Computed values

With r2SCAN+rVV10, we obtain for a perovskite cell of 8 BaTiO3 units with co-substitution of 4 Ba by Nd and 4 Ti by Al (one SQS cell, zero stress, Cc symmetry) (remark: not checked against measurements) an effective coordination number of Nd of 11.0, a Δr_max(Nd) from the ideal site of 0.16 Å, an avg. bond distance for Ti of 1.950 Å, a shortest Ti bond length of 1.915 Å, an effective coordination number of Ti of 6 and a Δr_max(Ti) from the ideal site of 0.02 Å.